At the HSE06 level, triclinic C28H24N2O4S4 (P-1, triclinic) shows a theoretical bandgap energy of 1.73 eV.
According to r2SCAN, SrC2-II (C2/c) has an average QTAIM charge of Sr of 1.59 e and an average QTAIM charge of C of -0.80 e.
At the r2SCAN level, NbWSi4 (C2/m) shows a theoretical bandgap energy of 0.00 eV.
According to r2SCAN, orthorhombic Ag6Zn5In (Cmmm, orthorhombic) has a real dielectric function ε1(633 nm) of -16 and an imaginary part of the dielectric constant at a wavelength of 633 nm of 16.
At the r²SCAN+rVV10 level, monoclinic SnTa2Te4 (P21/c, monoclinic) shows a mean Bader basin volume V_Bader of Sn of 21.4 Å³, a mean Bader basin volume V_Bader of Ta of 15.6 Å³ and a mean Bader basin volume V_Bader of Te of 35.8 Å³.
According to HSE06, Cs3TlIn2Br6 (C2/m) has a theoretical bandgap energy of 3.27 eV.
According to r2SCAN, Sr3Ag2Al9 (Immm) has a formation energy per atom of -0.24 eV/atom.
According to r2SCAN, cubic La4IrGa12 (Im-3m, cubic) has a density of states at the Fermi level with spin-orbit coupling of 0.37 per eV per atom.